Computed values

Q: What does r2SCAN meta-GGA give for a Ni atom occupying an Y lattice site (Ni_Y) in cubic yttrium oxide (Ia-3, #206) (6-fold O-coordinated Y site, mean distance 2.28 Å, total magnetic moment 2 μB for q = -1 and 1 μB for q = -2, metastable configuration for q = -2) (remark: such values missed their lab check)?
A: The relaxation energy in charge state -1, from the equilibrium geometry of charge state -2 is 1.94 eV.

Q: What does r2SCAN meta-GGA give for Be-doped SiGe (F-43m, 6.25% of Ge sites substituted, 1.5×10²¹ cm⁻³) (neutral dopants arranged periodically in an ordered alloy, fixed undoped r2SCAN cell, without spin-orbit interaction) (remark: the same calculation in HSE06 missed its lab check)?
A: The calculated band gap change of the undoped host at the same hole concentration in a jellium background is 0.064 eV, the Drude effective mass of the pure host with as many valence-band holes on a homogeneous negative background is 0.394 m₀ and the unscreened plasma energy of the undoped host at the same hole concentration with a jellium background is 3.20 eV.

Task: estimate the HSE06 ΔSCF on r2SCAN+rVV10 geometries result for a surface Si atom (bonded to 3 O, and to N of the adsorbate; 1.8 Å below the adsorbate-free surface's top heavy atom) beside reacted Zr(NMe2)4 (split into C6H18FN3Zr (with F from the slab, on O and Si) and C2H6N (on Si)) on α-cristobalite SiO2(101) slab with a surface F density of 4.9 atoms/nm² (adsorbate coverage of 0.61 per nm²) (remark: its lab check passed, but had no case like this; other products may be lower).
Answer: binding energy Eb of the silicon 2p3/2 level with respect to the vacuum level of the surface without adsorbates (calibrated to one measured line) 109.19 eV and silicon 2p3/2 core-electron binding energy shift (ΔCEBE) from the same level in the substrate -0.66 eV

Task: estimate the HSE06 hybrid DFT result for a pair made of a missing C atom and a vanadium atom occupying a Si lattice site in 4H-silicon carbide (4H, charge 0, S = 1/2, hexagonal C and Si sites, approx. Cs symmetry).
Answer: total spin population on the C atoms -0.10 electrons, total spin population on the Si atoms -0.19 electrons and total spin population on the V atoms 1.29 electrons

Task: estimate the LAK on r2SCAN geometries result for an O vacancy (charge +1; the missing O was bonded to 2 Ga and 1 Zn; nearest metals Zn at 1.4 Å, Ga at 2.1 Å, Ga at 2.5 Å, Ga at 2.7 Å and Ga at 3.3 Å) in amorphous Ga-Zn oxide (Ga:Zn = 1:2) (remark: not checked against measurements; a learned potential made the glass; this form is never the stable one in HSE06).
Answer: rms width of the whole ESR spectrum from In, Ga and H hyperfine coupling 78.3 mT, rms width of the whole ESR spectrum from In, Ga and H hyperfine coupling with the dominant nucleus omitted 1.7 mT and participation ratio (PR) of the spin density as a fraction of a roughly 160-atom cell 0.043

Task: estimate the rev-vdW-DF2 result for the band of the Si-C stretch of CH3 bonded to Si (one mode per cell) at the reacting site after the step SiMe3(NMe2) → SiMe3* + NMe2* on clean Mo(110) (1.1 nm² supercell) (remark: such values missed their lab check in r2SCAN+rVV10; the product may have lower forms).
Answer: ω_harm 639 cm⁻¹

Task: estimate the DLPNO-CCSD(T)/CBS//B3LYP-D4 plus ωB97M-V/SMD solvation result for silicon–hydrogen bond scission in SiH(OH)2-H on reaction with HF2⁻ under aqueous conditions (with 3 extra explicit water molecules and 1 M etchant, via an associative route) (remark: this method missed its lab check).
Answer: Gibbs energy of activation at 25 °C taken as the largest increase from the reactants or any preceding minimum 58.2 kJ mol⁻¹ and log10 of the Eyring rate constant per bond (s⁻¹) at 25 °C and 1 M etchant 2.6

Task: estimate the HISS result for an O vacancy near the interface of SiO2 on Si3N4 (model 2) (site in the amorphous SiO2 film, 1.3 Å off interface 1, CN = 2 (Si)) (remark: one site in one model; includes a wider rearrangement of the stack; the same calculation in HSE06 missed its lab check).
Answer: E(0/-1) − EV, with EV of amorphous Si3N4 3.90 eV and E(-1/-2) − EV, with EV of amorphous Si3N4 4.48 eV

Q: What does RPBE ΔSCF on r2SCAN+rVV10 geometries give for an Al atom (in CH3Al; bonded to C, and to 3 Cu of the surface) of the adsorbed product of the step AlMe2* → AlMe* + Me* (earlier: AlMe3 monomer dissociates at its bond to Me) on bare Cu(111) (coverage 1.14 per nm²) (remark: not checked against measurements; the product may have lower forms)?
A: The core-level Al 2p3/2 binding-energy shift (relative to Al bonded to 3 C in gaseous AlMe3, after adding the adsorbate-free surface's work function) is -1.94 eV.

Task: estimate the r2SCAN on HSE06 geometries result for a Li–Sn defect pair (Li_i–Sn_Hf) in monoclinic hafnium oxide (P21/c, #14) (charge 0, spin 1/2, about C1 symmetry, nucleus: Sn with 6 O at 2.05 to 2.45 Å and 1 Li at 2.40 Å, part of the defect and with the most spin) (remark: this charge is never the stable one; the isotropic part lacks core polarization).
Answer: a_iso(¹¹⁹Sn) -25425 MHz and anisotropic ¹¹⁹Sn hyperfine coupling constant b (A∥ = a + 2b) -106 MHz

Q: What does LAK on r2SCAN geometries give for an O atom (bonded to 4 In; 3.99 Å from the defect) at interstitial H (charge +1; as a hydroxyl; nearest metals Zn at 2.4 Å, Ga at 2.5 Å, In at 2.6 Å, In at 2.8 Å and In at 2.9 Å) in amorphous In-Ga-Zn oxide (In:Ga:Zn = 4:1:1) (remark: such values missed their lab check; a learned potential made the glass)?
A: The ¹⁷O QCC (C_Q) is 1.97 MHz.

Task: estimate the rev-vdW-DF2 result for the reaction Al(EtCp)Cl2* → AlCl2* + (EtCp)* on Al-terminated NiAl(100).
Answer: Al-C bond length in the transition state (breaking bond) 2.67 Å, TS imaginary mode frequency with a frozen slab (absolute value) 72 cm⁻¹, net Bader charge on the adsorbate in the activated complex -2.81 e and ZPVE correction to the forward barrier height -0.01 eV

Task: estimate the PBEsol (partly with r2SCAN force constants) + T-matrix result for Fe on Ga's site in α-Ga2O3 (R-3c) (charge +2, 3 unpaired electrons) (remark: not checked against measurements; the defect's scattering is probably a little low; a charged defect's resonance can depend on the cell's size; leaves out scattering by the defect's spin or reorientation).
Answer: lowest resonant phonon-scattering frequency, sharp or broad, from the scattering phase shifts 3.2 THz

Q: What does PBEsol on rescaled r2SCAN geometries give for P bound to the Nb vacancy in niobium disilicide (NbSi2) (P6222, #180) (4 Nb and 9 Si around the P atom, Si of the host moved out of lattice position) (remark: not checked against measurements)?
A: The binding energy Eb between the vacancy and the P interstitial (zero-point vibrations omitted, positive if binding is favourable) is 2.69 eV and the Eb(P–vacancy) for interstitial P (positive = bound, incl. r²SCAN ZPE) is 2.71 eV.

Task: estimate the rev-vdW-DF2 with HSE06 band edges result for Pt on C's site in Si2CN4 (Aea2) (with the pure elements as reservoirs) (remark: not converged with the cell's size; not checked against measurements).
Answer: defect formation energy at mid-gap 4.62 eV and ground-state defect charge for EF − EV = Eg/2 0.00 e

Task: estimate the ωB97X-D3(BJ) result for the product complex of the gas-phase abstraction Co(acac)2 + O → Co(CH3C(O)CHC(CH2)O)(acac) + OH (sextet; acac: acetylacetonate).
Answer: relative entropy at 298 K and 1 bar (vs. separated reactants) -115.7 J/(mol K), length of the extra cobalt-oxygen bond connecting the two reaction partners 1.78 Å, Mayer bond index of the additional Co–O bond joining the two reactants 1.09, Hirshfeld charge of the first reactant fragment 0.36 e and total spin population on the atoms of the first reactant 4.65

Task: estimate the LAK on r2SCAN geometries result for a Ga atom (bonded to 5 O; to 4 O without the defect; 2.76 Å from the defect) at interstitial H (charge -1; as H on metal; nearest metals In at 1.8 Å, Ga at 2.0 Å, Zn at 2.0 Å, Ga at 2.8 Å and Ga at 3.1 Å) in amorphous phase of In-Ga-Zn-O with 3:2:1 cation stoichiometry (remark: such values missed their lab check; a learned potential made the glass; usually not the lowest form at this charge; the sign means little, as η is near 1).
Answer: ⁷¹Ga quadrupolar coupling constant C_Q -23.6 MHz

Task: estimate the HISS result for a vacancy–Ag defect pair (v_Zn–Ag_Zn) in zinc oxide (ZnO) (total magnetic moment 2 μB for q = +1 and 1 μB for q = 0) (remark: the spin is unsure; this method missed its lab check).
Answer: charge-state transition level (0/+1) referenced to the VBM 0.76 eV and charge-state transition level (0/+1) under the CBM 2.70 eV

Task: estimate the r2SCAN+rVV10 result for the band of the O-H stretch of hydrogen-bonded OH bonded to two Zn (one mode per cell) at the reacting site before the step O-SiH2(NEt2)* + H2O → O-SiH2(OH)* + HNEt2 (earlier: SiH2(NEt2)2 binds at O-H and loses NEt2 as HNEt2) on a-InGaZnO4 with 6.9 surface OH sites per nm² (1.2 nm² supercell) (remark: such values missed their lab check in r2SCAN+rVV10; one small patch, and a learned potential made the glass; rough for a hydrogen-bonded group).
Answer: band position with Morse anharmonic correction 3451 cm⁻¹

Task: estimate the ωB97M-V//r2SCAN+rVV10 result for EtOH adsorbed on Ge(111), with one Cl on each top Ge atom (molecularly adsorbed at 0.80 per nm²) (remark: not checked against measurements).
Answer: electronic adsorption energy ΔE_ads, exothermic negative -0.24 eV

Task: estimate the RPBE//r2SCAN+rVV10 result for the reaction HI(g) → I(surface) + 1/2 H2(g) on initially bare Si(111), with adatoms and rest atoms (2×2), after adsorbing 10.4 I per nm² (1.53 nm² cell) (remark: r2SCAN+rVV10 missed its lab check on metals; a rebuilt layer, which a real surface needn't reach).
Answer: mean ΔE_rxn from zero up to this coverage -0.74 eV

Q: What does r2SCAN meta-GGA give for H interstitial near the amorphous ZrO2/amorphous Al2O3 interface (distance to interface 2 = 1.9 Å, in a-ZrO2, CN(O) = 1 at q = +1, CN(Zr) = 2 at q = -1) (remark: one site in one model; the H stays a proton, with its electrons on the stack's own atoms; the same calculation in HSE06 missed its lab check)?
A: The U_eff (q = 0) is -0.76 eV.

Task: estimate the r2SCAN+rVV10 result for a freestanding ZrO2 membrane with (101) faces and 5 cation layers, derived from the tetragonal P42/nmc polymorph (reference cell for hkl: 3.6 × 3.6 × 5.2 Å, O → NH substitutions per face: 4 per 45 Å²) (remark: not checked against measurements; sensitive to the arrangement of H).
Answer: mean cation–N bond length for 4-coordinate N on the higher-vacuum-level side 2.13 Å, Bader charge averaged over N atoms bound to 4 cations on the face of higher vacuum level -1.66 e, mean bond distance of NH2 bridging 2 cations on the side with the higher vacuum level 2.34 Å, average net Bader charge of NH2 with 2 cation neighbors at the higher-vacuum-level surface -0.66 e, mean cation–O bond length for 3-coordinate O on the higher-vacuum-level side 2.16 Å and Bader charge averaged over O atoms bound to 3 cations on the face of higher vacuum level -1.35 e

Task: estimate the HSE06 hybrid DFT result for a Cu atom occupying a La lattice site (Cu_La) in A-lanthanum oxide (total magnetic moment 1 μB for q = +1 and 0 μB for q = 0) (remark: it has rearranged away from the named sites; the same atoms are lower as another defect; the host also self-traps holes; such energies were too low in their lab check).
Answer: vertical optical transition energy for hole ionization at q = +1 1.82 eV

Q: What does ωB97M-V/C-PCM//B3LYP-D4 give for the acid hydrolysis of the Si–F bond in Si(SiH3)3–F (a cluster model of halogen-etched silicon) by H3O⁺ in aqueous solution (with 6 extra explicit water molecules and 1 M etchant, via an associative route other than the lowest route identified) (remark: this method missed its lab check; rough, as a constrained structure stands in for a saddle; probably too high, as the hydronium must stay beside the bond)?
A: The Gibbs energy of activation at 25 °C taken as the largest increase from the reactants or any preceding minimum is 77.8 kJ mol⁻¹.

Task: estimate the r2SCAN meta-GGA result for an O atom (bonded to 1 In, 1 Ga and 2 Zn; 2.79 Å from the defect) at an O vacancy holding one H (charge +1; as H on metal; the missing O was bonded to 1 In, 1 Ga and 1 Zn; nearest metals Zn at 1.9 Å, In at 2.2 Å, In at 3.0 Å, Zn at 3.1 Å and Zn at 3.1 Å) in amorphous phase of In-Ga-Zn-O with 2:1:3 cation stoichiometry (remark: not checked against measurements; a learned potential made the glass; includes a lasting rearrangement of the glass; without the cell's charged background, about 0.2 eV higher per unit of positive charge; with the core hole its sign may differ).
Answer: initial-state O 1s core-level binding energy shift relative to the O average in the defect-free film 0.48 eV and initial-state O 1s core-level shift (CLS) from the same atom's binding energy in the pristine structure 0.15 eV

Task: estimate the one-shot HSE06 on r2SCAN+rVV10 orbitals and geometries result for a freestanding Hf0.5Zr0.5O2 membrane with (101) faces and 3 cation layers, derived from the tetragonal P42/nmc polymorph (hkl for a 3.6 × 3.6 × 5.2 Å cell, Hf/Zr planes alternating, 4 × (O → 2 F) per face per 45 Å²) (remark: not checked against measurements; the bare film is only metastable; it may have no barrier to the lower form; only metastable).
Answer: ΔE_rxn per O exchanged for 2 F (clean-slab reference, HF consumed, H2O formed, negative if favored) -1.250 eV and IE shift vs. bare film (from bulk Ev, avg. of both faces) 2.78 eV

Q: What does ωB97X-D3(BJ) give for the product complex of the gas-phase protolysis Ir(CH2CHCHCH2)Cp + N2H4 → Ir(CH2CHCHCH2)(NH2NH) + CpH (singlet)?
A: The iridium–carbon distance for the bond that the reaction cleaves is 2.18 Å, the Ir-C Mayer bond order (bond broken by the reaction) is 1.22, the hydrogen–nitrogen distance for the bond that the reaction cleaves is 2.39 Å, the H-N Mayer bond order (bond broken by the reaction) is 0.00, the r(Ir–N) for the bond made in the reaction is 2.06 Å and the Mayer bond order (MBO) of the Ir–N bond created during the reaction is 1.19.

Task: estimate the PBEsol ΔSCF on r2SCAN geometries result for B on Si's site next to La on Hf's site in HfSiO4 (I41/amd) (charge 0, atom: O with 1 Si at 1.61 Å, 1 Hf at 2.16 Å and 1 La at 2.30 Å, 2.3 Å from the defect) (remark: such values missed their lab check).
Answer: O 1s core-electron binding energy shift (ΔCEBE) relative to the pristine lattice -0.40 eV

Task: estimate the PBE0-D3(BJ) on r2SCAN+rVV10 geometries result for one Kr atom in glassy GeS2 (remark: not checked against measurements; a learned potential made the glass).
Answer: E(host + gas) − E(host) − E(free gas) at the most stable site (median of 5 cells) -0.24 eV

Task: estimate the HSE06+D3(BJ) result for an O vacancy with added 2 F near the interface of amorphous Al2O3 on SnO(001) (1.1 Å into the amorphous Al2O3 from interface 1) (remark: one site in one model; not checked against measurements).
Answer: binding energy (positive if bound) relative to 2 separate atoms of interstitial F 5.2 Å into the amorphous Al2O3 (Fermi level at the VBM of SnO) 5.49 eV, binding energy (positive if bound) relative to 2 separate atoms of interstitial F 5.2 Å into the amorphous Al2O3 (Fermi level at mid-gap of SnO) 5.25 eV and binding energy (positive if bound) relative to 2 separate atoms of interstitial F 5.2 Å into the amorphous Al2O3 (Fermi level at the CBM of SnO) 5.00 eV

Task: estimate the rev-vdW-DF2 result for an ordered monolayer of the sulfonic acid C6H6O3S (R-SO3H → RSO3* + H*, R = phenyl, H* on a surface anion) on bare tetragonal SrTiO3(001), SrO-ended (4.95 molecules per nm², 3 per cell) (remark: this kind of calculation missed its lab check; such changes were mostly too negative; includes a rearrangement of the surface).
Answer: WF shift vs. uncoated substrate (flat-band vacuum-level step) 1.26 eV